Sn3SiGe4 (space group Pmm2) (at 3 GPa) was studied in r²SCAN, where its density of states N(E) averaged over approximately E_F ± 0.2 eV equals 0.029 states/eV per atom.
Within r²SCAN+rVV10, CaPdAlSi₂ (space group No. 119) is found to have a density of states N(E) averaged over approximately E_F ± 0.2 eV of 0.207 states/eV per atom.
Within r²SCAN, Cr₂MoFe (space group No. 225) (in the V₂MoFe lattice) (remark: doubtful) is found to have a density of states N(E) averaged over approximately E_F ± 0.2 eV of 0.717 states/eV per atom, a ⟨v_F⟩ of 2.450 10⁵ m/s, a spin polarisation near the Fermi level of 44.61 % and a maximum spin magnetic moment on a single atom of 3.063 Bohr magnetons.
VGeSb (space group No. 107) (in the VGeAs lattice) was studied in HSEsol, where its density of states N(E) averaged over approximately E_F ± 0.2 eV equals 0.125 states/eV per atom.